Calculated properties

When the reaction Ru(MeCp)2* → Ru(cyclo[C(CH2)CHCHCHCH])(MeCp)* + H* on Ru(0001) is calculated with harmonic transition-state theory on RPBE//rev-vdW-DF2 (remark: an adsorbate's ring lies on the surface, and has nearly left its metal), the log10 of the backward rate constant in site⁻¹ s⁻¹ at 300 °C and unit coverages is -0.8.
When the reaction Rh(PF3)* → Rh* + PF3* on Rh(100) is calculated with harmonic transition-state theory on rev-vdW-DF2 (remark: this method missed its lab check on barriers; the saddle is mainly another motion than the bond's breaking), the log10 of the backward rate constant in site⁻¹ s⁻¹ at 300 °C and unit coverages is 10.9.